First-principles data

Crystal & Case & Theory & Remark & Result \\
\hline
WO$_{2}$Cl$_{2}$ + H$_{2}$S → WO(OH)(SH)Cl$_{2}$ (addition, gas phase) & - & ωB97X-D3(BJ) & - & ΔS$_{r}$(T = 298 K, P = 1 bar) -148.3 J/(mol K); ΔZPVE from reactants to products 14.0 kJ mol⁻¹ \\
the gas-phase protolysis Sc(NH2)Br2 + NH3 → Sc(NH2)2Br + HBr & - & ωB97X-D3(BJ) & - & ΔS$_{r}$(T = 298 K, P = 1 bar) 1.8 J/(mol K); ΔZPVE from reactants to products -12.8 kJ mol⁻¹ \\
gas-phase oxidative-addition pathway from CoCl$_{2}$ + SiH$_{2}$Cl$_{2}$ to CoH(SiHCl$_{2}$)Cl$_{2}$ & - & ωB97X-D3(BJ) & a species has a lower, rearranged form & ΔS$_{r}$(T = 298 K, P = 1 bar) -122.3 J/(mol K); ΔZPVE from reactants to products -6.2 kJ mol⁻¹ \\
gas-phase reaction In(iPr-amd) + H2O → In(OH) + HiPr-amd & iPr-amd: N,N'-diisopropylacetamidinato & PBE0-D3(BJ) & not checked against measurements & reaction entropy change at 298 K, 1 bar 29 J/(mol K) \\
gas-phase protolysis Ir(cod)Cp + HI → Ir(cod)I + CpH & cod: 1,5-cyclooctadiene & ωB97X-D3(BJ) & - & ΔS$_{r}$(T = 298 K, P = 1 bar) 41.6 J/(mol K); ΔZPVE from reactants to products 9.0 kJ mol⁻¹ \\
gas-phase protolysis Sc(Me-amd)3 + N2H4 → Sc(Me-amd)2(NH2NH) + HMe-amd & HMe-amd: N,N'-dimethylacetamidine, Me-amd: N,N'-dimethylacetamidinate & ωB97X-D3(BJ) & - & ΔS$_{r}$(T = 298 K, P = 1 bar) 43.5 J/(mol K); ΔZPVE from reactants to products -0.7 kJ mol⁻¹ \\
exchange reaction ZrF$_{4}$(g) + SiH$_{2}$Cl$_{2}$(g) → ZrHF$_{3}$(g) + SiHCl$_{2}$F(g) & - & ωB97X-D3(BJ) & - & ΔS$_{r}$(T = 298 K, P = 1 bar) 14.7 J/(mol K); ΔZPVE from reactants to products -3.2 kJ mol⁻¹ \\
gas-phase protolysis Co(tmeda)Cl2 + CH3CH(CH3)OH → Co(CH3CH(CH3)O)(tmeda)Cl + HCl & tmeda: tetramethylethylenediamine & ωB97X-D3(BJ) & - & ΔS$_{r}$(T = 298 K, P = 1 bar) -36.3 J/(mol K); ΔZPVE from reactants to products -13.4 kJ mol⁻¹ \\
exchange reaction ZrHCl$_{3}$(g) + SiH$_{4}$(g) → ZrH$_{2}$Cl$_{2}$(g) + SiH$_{3}$Cl(g) & - & ωB97X-D3(BJ) & - & ΔS$_{r}$(T = 298 K, P = 1 bar) 18.3 J/(mol K); ΔZPVE from reactants to products -1.5 kJ mol⁻¹ \\
vapour-phase ligand metathesis AlH(C$_{2}$H$_{5}$)$_{2}$ + AlH$_{3}$ → 2 AlH$_{2}$(C$_{2}$H$_{5}$) & - & ωB97X-D3(BJ) & - & ΔS$_{r}$(T = 298 K, P = 1 bar) 25.9 J/(mol K); ΔZPVE from reactants to products 1.5 kJ mol⁻¹ \\
gas-phase ligand-exchange reaction WBr5 + Al(CH3)3 → W(CH3)Br4 + Al(CH3)2Br & - & ωB97X-D3(BJ) & - & ΔS$_{r}$(T = 298 K, P = 1 bar) 4.8 J/(mol K); ΔZPVE from reactants to products 3.8 kJ mol⁻¹ \\
protolytic elimination of HF from MoF$_{5}$ + N$_{2}$H$_{4}$ to form Mo(NH$_{2}$NH)F$_{4}$ in the gas phase & - & ωB97X-D3(BJ) & - & ΔS$_{r}$(T = 298 K, P = 1 bar) -33.1 J/(mol K); ΔZPVE from reactants to products -4.2 kJ mol⁻¹ \\
protolytic elimination of H$_{2}$ from SiHCl$_{2}$NH$_{2}$ + NH$_{3}$ to form SiCl$_{2}$(NH$_{2}$)$_{2}$ in the gas phase & - & ωB97X-D3(BJ) & - & ΔS$_{r}$(T = 298 K, P = 1 bar) -42.6 J/(mol K); ΔZPVE from reactants to products -15.4 kJ mol⁻¹ \\
gas-phase protolysis MnCp2 + CH3SH → Mn(CH3S)Cp + CpH & - & ωB97X-D3(BJ) & a ground state's spin is unsure & ΔS$_{r}$(T = 298 K, P = 1 bar) 23.0 J/(mol K); ΔZPVE from reactants to products 7.1 kJ mol⁻¹ \\
gas-phase oxidative addition Rh(C2H4)Cp + GeH4 → RhH(C2H4)(GeH3)Cp & - & ωB97X-D3(BJ) & - & ΔS$_{r}$(T = 298 K, P = 1 bar) -146.6 J/(mol K); ΔZPVE from reactants to products 11.7 kJ mol⁻¹ \\
exchange reaction W(CH$_{3}$)$_{6}$(g) + Zn(C$_{2}$H$_{5}$)$_{2}$(g) → W(C$_{2}$H$_{5}$)(CH$_{3}$)$_{5}$(g) + Zn(C$_{2}$H$_{5}$)(CH$_{3}$)(g) & - & ωB97X-D3(BJ) & - & ΔS$_{r}$(T = 298 K, P = 1 bar) -16.3 J/(mol K); ΔZPVE from reactants to products 3.6 kJ mol⁻¹ \\